Crystal; Space group; System; Theory; Remark; Principal ⁷³Ge hyperfine value (smallest in size) [MHz]; Principal ⁷³Ge hyperfine value (middle in size) [MHz]; Principal ⁷³Ge hyperfine value (largest in size) [MHz]
zinc-blende Si₀.₅Ge₀.₅; -; cobalt substituting for silicon, an ordered alloy, charge 0, spin 1/2, about C3v symmetry, nucleus: Ge with 4 Si at 2.39 to 2.40 Å, 6.05 Å from the atom with the most spin, mean of 3 alike; DFT-HSE06; "may be spin-contaminated; the isotropic part lacks core polarization"; -4.43; -4.71; -6.52
rutile GeO₂; #136; gallium-gallium pair (Ga_Ge–Ga_Ge), charge 0, spin 1, about Cs symmetry, nucleus: Ge with 6 O at 1.82 to 1.93 Å, 1.93 Å from the atom with the most spin; DFT-HSE06; the isotropic part lacks core polarization; 4.46; 4.69; 5.01
wurtzite AlN; #186; gallium-germanium pair (Ga_Al–Ge_Al), charge 0, spin 1/2, about Cs symmetry, nucleus: Ge with 4 N at 1.96 to 1.99 Å, part of the defect and with the most spin; DFT-HSE06; "this charge is never the stable one; the isotropic part lacks core polarization"; -540; -540; -566
diamond-cubic Ge; #227; vanadium in an interstitial position, at the measured lattice, charge +1, spin 2, about Td symmetry, nucleus: Ge with 4 Ge at 2.44 to 2.45 Å, 6.19 Å from the atom with the most spin, mean of 12 alike; DFT-HSE06; "a mean over unlike nuclei or directions; the isotropic part lacks core polarization"; -0.85; -0.86; -0.94